Compound & Space group & System & Method & Remark & Calculated minimum vertical gap between the valence and conduction bands [eV] & experiment \\
\hline
phenacite-type Ge₃N₄ & - & - & r2SCANh & - & 3.59 & - \\
orthorhombic EuCdGeS₄ & Ama2, no. 40 & - & HSE & - & 2.28 & band gap = 2.5 eV (orthorhombic) \\
β-CdTeO₃ & Pnma, no. 62 & - & HSEsol & - & 3.90 & - \\
monoclinic Cs₂CO₃ & P2₁/c, no. 14 & - & SCAN & - & 3.93 & - \\
szomolnokite (FeSO4·H2O) & C2/c & - & r2SCANh & - & 3.11 & - \\
half-Heusler TiCoSb & - & - & PBE0 & - & 3.15 & - \\
CsB3O5 & P212121 & on the r2SCAN structure & HSE06 with spin-orbit coupling & - & 7.25 & optical gap = 7.42 eV (absorption edge) \\
monoclinic Pr₂Te₄O₁₁ & C2/c, no. 15 & at the r²SCAN equilibrium geometry & G₀W₀@PBE & 4f levels left out & 5.30 & - \\